Computed values

[LAK on r²SCAN geometries] amorphous multicomponent oxide with In, Ga and Zn cations in a mole ratio of 1:4:1, 12 Zn atoms, undefected host, quenched structure no. 8 (remark: such values missed their lab check; a learned potential made the glass): average magnitude of the ⁶⁷Zn quadrupole coupling constant C_Q over all Zn atoms = 24.9 MHz, ⟨abs(C_Q)⟩ of ⁶⁷Zn over the 8 sites with 4 Zn–O bonds each = 23.8 MHz, ⟨abs(C_Q)⟩ of ⁶⁷Zn over the 4 sites with 5 Zn–O bonds each = 27.0 MHz
[r²SCAN with semicore states] amorphous multicomponent oxide with In, Ga and Zn cations in a mole ratio of 5:1:6, 36 Zn atoms, undefected host, quenched structure no. 5 (remark: such values missed their lab check; a learned potential made the glass): average magnitude of the ⁶⁷Zn quadrupole coupling constant C_Q over all Zn atoms = 22.6 MHz, ⟨abs(C_Q)⟩ of ⁶⁷Zn over the 3 sites with 3 Zn–O bonds each = 54.9 MHz, ⟨abs(C_Q)⟩ of ⁶⁷Zn over the 22 sites with 4 Zn–O bonds each = 20.9 MHz, ⟨abs(C_Q)⟩ of ⁶⁷Zn over the 11 sites with 5 Zn–O bonds each = 17.3 MHz
[LAK on r²SCAN geometries] amorphous Ga-Zn-O with Ga:Zn = 1:5, 60 Zn atoms, undefected host, quenched structure no. 7 (remark: such values missed their lab check; a learned potential made the glass): average magnitude of the ⁶⁷Zn quadrupole coupling constant C_Q over all Zn atoms = 22.4 MHz, ⟨abs(C_Q)⟩ of ⁶⁷Zn over the 53 sites with 4 Zn–O bonds each = 21.4 MHz, ⟨abs(C_Q)⟩ of ⁶⁷Zn over the 5 sites with 5 Zn–O bonds each = 21.5 MHz
[r²SCAN with semicore states] amorphous In-Zn oxide (In:Zn = 1:1), 36 Zn atoms, defect-free, quenched sample 5 (remark: such values missed their lab check; a learned potential made the glass): average magnitude of the ⁶⁷Zn quadrupole coupling constant C_Q over all Zn atoms = 22.8 MHz, ⟨abs(C_Q)⟩ of ⁶⁷Zn over the 29 sites with 4 Zn–O bonds each = 22.8 MHz, ⟨abs(C_Q)⟩ of ⁶⁷Zn over the 6 sites with 5 Zn–O bonds each = 17.9 MHz
[LAK on r²SCAN geometries] amorphous Ga-Zn-O with Ga:Zn = 5:1, no defects introduced (remark: such values missed their lab check; a learned potential made the glass): mean size of the quadrupole coupling C_Q of ⁶⁷Zn, highest of 8 quenched samples = 24.0 MHz, 1σ inter-sample scatter of the mean ⁶⁷Zn NQCC magnitude, C_Q, over 8 quenched models = 2.3 MHz, mean size of the quadrupole coupling C_Q of ⁷¹Ga, mean over 8 quenched samples = 16.5 MHz, mean size of the quadrupole coupling C_Q of ⁷¹Ga, lowest of 8 quenched samples = 15.3 MHz, average magnitude of the ⁷¹Ga quadrupole coupling constant C_Q, maximum of 8 quenched samples = 17.8 MHz, 1σ scatter of the mean absolute C_Q = e²qQ/h of ⁷¹Ga over 8 quenched samples = 0.8 MHz
[LAK on r²SCAN geometries] amorphous Ga-Zn-O with Ga:Zn = 1:1, 36 Zn atoms, undefected host, quenched structure no. 8 (remark: such values missed their lab check; a learned potential made the glass): average magnitude of the ⁶⁷Zn quadrupole coupling constant C_Q over all Zn atoms = 21.5 MHz, ⟨abs(C_Q)⟩ of ⁶⁷Zn over the 29 sites with 4 Zn–O bonds each = 21.6 MHz, ⟨abs(C_Q)⟩ of ⁶⁷Zn over the 7 sites with 5 Zn–O bonds each = 21.1 MHz